Simulation summary

monoclinic KPtHfTe3 (P2_1/m); DFT (r2SCAN); formation energy: -0.91 eV atom⁻¹
monoclinic Dy2SiTe (C2/m); DFT-PBEsol; formation energy: -1.11 eV atom⁻¹
natroxalate (Na2C2O4); DFT (r2SCAN); total magnetic moment per atom: 0.00 μB per atom
monoclinic Cs4Cr3Cl12 (Cm); r2SCAN+U (remark: the magnetic order is undecided); total magnetic moment per atom: 0.21 μB per atom